DFT results

* 4H-silicon carbide, vacancy on the Si sublattice neighboring S incorporated on the Si sublattice (V_Si–S_Si), lowest-energy state along the hop path: DD-r2SCAN (remark: a rival form or path lies close; the supercell may bias an open shell's anisotropy; not checked against measurements) lowest principal value of the elastic dipole (positive if it expands the crystal) (charge +1, Fermi level at the valence band top) -32.4 eV, middle principal value of the elastic dipole (positive if it expands the crystal) (charge +1, Fermi level at the valence band top) -7.8 eV, highest principal value of the elastic dipole (positive if it expands the crystal) (charge +1, Fermi level at the valence band top) 0.6 eV
* wurtzite gallium nitride [P6₃mc, #186], native N interstitial neighboring Sc incorporated on the Ga sublattice (Nᵢ–Sc_Ga), global-minimum configuration found for each charge state: HSE06 (remark: not checked against measurements) lowest principal value of the elastic dipole (positive if it expands the crystal) (charge +1, Fermi level at the valence band top) 11.5 eV, middle principal value of the elastic dipole (positive if it expands the crystal) (charge +1, Fermi level at the valence band top) 22.1 eV, highest principal value of the elastic dipole (positive if it expands the crystal) (charge +1, Fermi level at the valence band top) 31.3 eV
* α-alumina [R3̄c, #167], Au in an interstitial position (Auᵢ), global-minimum configuration found for each charge state: DD-r2SCAN (remark: a doubtful state; not checked against measurements) lowest principal value of the elastic dipole (positive if it expands the crystal) (charge -1, Fermi level at the valence band top) 33.5 eV, middle principal value of the elastic dipole (positive if it expands the crystal) (charge -1, Fermi level at the valence band top) 47.5 eV, highest principal value of the elastic dipole (positive if it expands the crystal) (charge -1, Fermi level at the valence band top) 54.2 eV
* monoclinic HfO2 [P21/c], In on Hf's site next to S on O's site, in its lowest form at each charge: r²SCAN (remark: not checked against measurements) lowest principal value of the elastic dipole (positive if it expands the crystal) (charge +1, Fermi level at the valence band top) 6.7 eV, middle principal value of the elastic dipole (positive if it expands the crystal) (charge +1, Fermi level at the valence band top) 16.2 eV, highest principal value of the elastic dipole (positive if it expands the crystal) (charge +1, Fermi level at the valence band top) 20.1 eV
* w-aluminum nitride, Sc incorporated on the Al sublattice neighboring Ge incorporated on the Al sublattice (Sc_Al–Ge_Al), global-minimum configuration found for each charge state: DD-r2SCAN (remark: not checked against measurements) lowest principal value of the elastic dipole (positive if it expands the crystal) (charge +1, Fermi level at the valence band top) 7.7 eV, middle principal value of the elastic dipole (positive if it expands the crystal) (charge +1, Fermi level at the valence band top) 9.1 eV, highest principal value of the elastic dipole (positive if it expands the crystal) (charge +1, Fermi level at the valence band top) 13.4 eV